Computed values

near-interface Ga dangling bond (N3 backbonds) + SH, SiO2 on polar GaN, interface 1 (SiO2 on Ga-polar GaN(0001)), 0.7 Å into the GaN; TASK (remark: one site in one model; shallow levels aren't counted; a lower structure may be missing; the passivant also bonds to other atoms; a nearby site is lower; a lower state of another sort isn't counted; its depth differs with its charge); stable charge with the Fermi level at the VBM of GaN: 2 e; stable charge with the Fermi level at the CBM of GaN: 0.00 e